Calculated properties

We ran GGA-PBEsol on NbTaSi2C4 (space group P3m1, no. 156) (-0.8% uniaxial strain along [11-20]) (remark: without LO-TO splitting) and found that its highest Γ-point phonon frequency is 720 cm⁻¹.
When ScPO3 (space group R3m, no. 160) is calculated with GGA-PBEsol, the ⟨ε_∞⟩ is 3.830, the long-wavelength refractive index n_∞ averaged over polarisation directions is 1.957 and the optical anisotropy Δn (n_e − n_o) is -0.144.
When NbPt (space group P4/mmm, no. 123) is calculated with PET-OMat-S (machine-learned potential) (remark: without LO-TO splitting), the highest Γ-point phonon frequency is 187 cm⁻¹.
When Cs2Zn2SnTe4 (space group C2/m, no. 12) is calculated with r²SCAN (remark: doubtful), the ⟨ε_∞⟩ is 7.382 and the long-wavelength refractive index n_∞ averaged over polarisation directions is 2.717.
When MgB2GeN4 (space group I-42m, no. 121) is calculated with GGA-PBEsol, the lowest q = 0 optical phonon frequency ν_opt (minus sign if imaginary) is 311.7 cm⁻¹, the ⟨ε_∞⟩ is 5.418, the long-wavelength refractive index n_∞ averaged over polarisation directions is 2.328 and the optical anisotropy Δn (n_e − n_o) is 0.102.
When Ti3Mo2 (space group I4/mmm, no. 139) is calculated with PET-OMAD-S (machine-learned potential), the formation energy from the elements is -0.06 eV/atom.
When RbMgAuS2 (space group Cmme, no. 67) is calculated with rSCAN, the calculated minimum vertical band gap is 2.606 eV.
We ran GGA-PBEsol on Y6Mg2AlIn3 (space group I4mm) and found that its density of states within about 0.4 eV of the Fermi energy is 0.691 states/eV per atom, its polycrystalline shear modulus in the Voigt-Reuss-Hill approximation is 31.13 GPa, its Hill Young's modulus E_H is 79.23 GPa, its elastic stiffness c11 is 118.5 GPa, its elastic stiffness c12 is 5.14 GPa and its elastic stiffness c13 is 49.79 GPa.
When YCo3B2 (space group P6/mmm) (on the lattice of ScCo3B2) is calculated with GGA-PBEsol, the density of states within about 0.2 eV of the Fermi energy is 0.532 states/eV per atom, the maximum site-projected spin moment is 0.000 Bohr magnetons, the intraband plasma frequency ω_p (E ∥ ab) is 2.585 eV and the ρλ figure of merit for basal-plane transport is 29.77 10⁻¹⁶ Ω m².
When Cs2KNaOAt2 (space group Immm) is calculated with r2SCAN+rVV10, the volume is 38.5 Å^3/atom.
We ran r²SCAN on CdZn3SSe3 (space group Cm) and found that its lowest q = 0 optical phonon frequency ν_opt (minus sign if imaginary) is 43.67 cm⁻¹.
We ran r²SCAN on YNi2Ga (space group R-3m, no. 166) and found that its density of states within about 0.2 eV of the Fermi energy is 0.584 states/eV per atom, its average electron speed at the Fermi level is 5.109 10⁵ m/s, its unscreened plasma energy averaged over polarisation directions is 5.761 eV, its intraband plasma frequency ω_p (E ∥ ab) is 6.367 eV, its ħω_p,c is 4.301 eV and its product of resistivity and electron mean free path, averaged over directions is 8.946 10⁻¹⁶ Ω m².
When ZnO (space group F-43m) (-0.8% uniaxial strain along [110]) is calculated with mBEEF, the strain energy is -0.662 meV atom⁻¹ and the tension-positive uniaxial stress is 0.049 GPa.
We ran LDA on WRuIr2 (space group P4/mmm, no. 123) (on the lattice of WRuNi2) and found that its density of states within about 0.2 eV of the Fermi energy is 0.447 states/eV per atom and its average electron speed at the Fermi level is 6.321 10⁵ m/s.
We ran r²SCAN on Ni3Pd (space group Pm-3m, no. 221) (on the lattice of Ni3Fe) and found that its mean nearest-neighbour (NN) spacing is 2.485 angstrom and its average distance from the Pd site to its 12 nearest neighbors is 2.485 angstrom.
We ran GGA-PBEsol on Sc4HfRu (space group P4/mmm, no. 123) and found that its elastic stiffness c33 is 95.38 GPa, its elastic stiffness c44 is 41.41 GPa, its unscreened plasma energy averaged over polarisation directions is 2.988 eV, its intraband plasma frequency ω_p (E ∥ ab) is 3.200 eV, its ħω_p,c is 2.511 eV and its product of resistivity and electron mean free path, averaged over directions is 15.26 10⁻¹⁶ Ω m².